Computed values

| compound | space group | functional | energy of mixing from Rb2Ga2SiGe and Rb2Al2SiGe in the P-6m2 structure [meV/atom] |
|---|---|---|---|
| GaAlRb$_2$SiGe | Cm | r²SCANh | 2.400 |